Calculated properties

According to r2SCAN+rVV10, CoGa₂S₄ (P3̄m1) has a formation energy of -0.77 eV per atom.
According to r2SCAN+D3(BJ), AlB3N2As2 (Pmm2) has a formation energy of 0.08 eV per atom.